Compound & Space group & Case & Method & Remark & Result & experiment \\
\hline
ordered GeZr₀.₅Ti₀.₅O₃ & I4mm & - & MACE-MPA-0 (machine-learned potential) & - & wavenumber of the lowest-lying optical phonon at the Brillouin zone centre (negative if imaginary) -161.4 1/cm & - \\
ReWS₃Te & P3m1 & - & rev-vdW-DF2 & - & density 8.280 g/cc; mean nearest-neighbour (NN) spacing 2.465 Å; lattice parameter along the a axis 3.317 Å; lattice constant c 12.50 Å; mean bond length between the Re site and its 6 nearest neighbours 2.403 Å & - \\
AlB₇N₈ & P6̄m2 & at 3 GPa & PBE+D3(BJ) & - & volume change -7.645 % & - \\
In₂Al₂S₅O & C2 & -2% uniaxial strain along [100] & DFT-PBEsol & - & mean atomic volume 17.6 Å^3/atom & - \\
InBN₂ & R3m & at 5 GPa & DFT-PBEsol & - & lattice parameter along the a axis 3.008 Å; lattice constant c 15.44 Å; density 6.323 g/cc; mean nearest-neighbour (NN) spacing 1.688 Å; shortest center-to-vertex distance in the N coordination polyhedron 1.446 Å; longest N bond length in the first coordination shell 1.811 Å & - \\
vacancy-ordered double perovskite Cs₂SnCl₆ & Fm3̄m & - & DFT-PBE & - & polycrystalline Poisson's ratio ν (Hill average) 0.280; polycrystalline longitudinal elastic wave velocity vl 2.086 km s⁻¹; polycrystalline transverse sound velocity 1.152 km s⁻¹; Debye temperature (elastic) 117.3 K & - \\
zinc-blende CdSe & F4̄3m & at 8 GPa & DFT-PBEsol & - & calculated minimum direct band gap 0.659 eV & CdSe (zincblende, F-43m) at ambient pressure: band gap = 1.7 eV (300 K) \\
Sn₂GeSe₃ & P3̄m1 & - & RPBE & - & mean atomic volume 27.8 Å^3/atom & - \\
ordered Sn₀.₆Si₀.₄ & R3m & - & RPBE & - & calculated energy band gap 0.00 eV & - \\
PbCdSb₄O₁₂ & P3̄1m & - & HSE06@PBE & - & calculated energy band gap 2.97 eV & - \\
SiGe3 & P63mc & - & PET-MAD-S 1.6 (machine-learned potential) & - & ΔEf 0.01 eV/atom & - \\
hcp Nb & P63/mmc & - & DFT-r2SCAN & doubtful: it includes the strain energy of another functional's geometry & ΔE vs. BCC 309.1 meV per atom & - \\
GeRuSe₄ & Cmmm & - & DFT-PBEsol & - & DOS within ~0.4 eV of EF 0.854 states/eV per atom & - \\
PrYAl₄ & F4̄3m & +1% biaxial strain in the (001) plane & MACE-MPA-0 (machine-learned potential) & - & mean atomic volume 21.5 Å^3/atom & - \\
PbSnS₂ & - & ultrathin sheet, -0.75% biaxial strain in its plane & RPBE & - & electron effective mass m* 0.19 m₀ & - \\
Ga₆N₃P₂As & P3m1 & +1.2% biaxial strain in the (0001) plane & DFT-r2SCAN & - & DOS within ~0.4 eV of EF 0.053 states/eV per atom; energy difference ΔE with respect to the unstrained lattice 3.182 meV per atom; mean biaxial stress (tension positive) 2.615 GPa & - \\
zinc-blende GaAs & F-43m & - & HSE06@PBE & - & calculated energy band gap 0.83 eV & band gap = 1.4 eV (zincblende) \\
ordered FeSn₀.₂₅Ge₁.₇₅ & Amm2 & +1% biaxial strain in the (100) plane & DFT-PBEsol & - & DOS within ~0.4 eV of EF 0.539 states/eV per atom; spin polarization P close to the Fermi level -26.34 %; largest on-site spin moment 1.285 μ_B; energy difference ΔE with respect to the unstrained lattice 2.305 meV per atom; mean biaxial stress (tension positive) 2.819 GPa & - \\
Ni₂AuSb & Fm3̄m & - & MACE-MPA-0 (machine-learned potential) & - & polycrystalline longitudinal elastic wave velocity vl 3.525 km s⁻¹; polycrystalline transverse sound velocity 0.846 km s⁻¹; Debye temperature (elastic) 116.4 K & - \\
SiC & Pmm2 & - & rev-vdW-DF2 & - & DOS within ~0.2 eV of EF 0.169 states/eV per atom & - \\
ordered W₀.₂₅Mo₀.₇₅O₂ & P6̄m2 & +2% uniaxial strain along [1-100] & HSE06@PBE & - & calculated energy band gap 1.13 eV & - \\
AgBiTeCl2 & Cmcm & - & DFT (LDA) & - & electron effective mass m* 0.26 m₀ & - \\
K₂SeBr₆ & Fm3̄m & - & DFT-PBEsol & - & polycrystalline Poisson's ratio ν (Hill average) 0.291; polycrystalline longitudinal elastic wave velocity vl 2.554 km s⁻¹; polycrystalline transverse sound velocity 1.387 km s⁻¹; Debye temperature (elastic) 146.9 K & - \\
Au₂MnSn & Fm3̄m & - & SevenNet-0 (machine-learned potential) & without LO-TO splitting & highest phonon wavenumber at q = 0 (without LO–TO splitting) 103 1/cm & - \\